Calculated properties

At the r²SCAN on HSE06 geometries level, an oxygen monovacancy (VO) in α-quartz silicon(IV) oxide (charge -1, spin 1/2, about C1 symmetry, nucleus: O with 2 Si at 1.58 to 1.70 Å, 1.7 Å from the atom with the most spin) (remark: a lower, rearranged state exists) shows a C<sub>Q</sub>(¹⁷O) of -4.83 MHz and an atomic spin population (Voronoi partitioning) of 0.080 electrons. According to r²SCAN on HSE06 geometries, the vacancy-tin pair (VO–SnHf) in monoclinic hafnium(IV) oxide (charge +1, spin 1/2, on the O site with 3 Hf at a mean 2.08 Å, about C1 symmetry, nucleus: O with 4 Hf at 2.10 to 2.34 Å, 4.15 Å from the atom with the most spin) (remark: this charge is never the stable one) has a C<sub>Q</sub>(¹⁷O) of -1.22 MHz and an atomic spin population (Voronoi partitioning) of 0.030 electrons. According to r²SCAN on HSE06 geometries, P on O's site in alpha-Al2O3 [R-3c] (charge 0, spin 1/2, about C2 symmetry, nucleus: O with 4 Al at 1.86 to 2.03 Å, 2.73 Å from the atom with the most spin, mean of 2 alike) has a C<sub>Q</sub>(¹⁷O) of 3.16 MHz and an atomic spin population (Voronoi partitioning) of 0.026 electrons.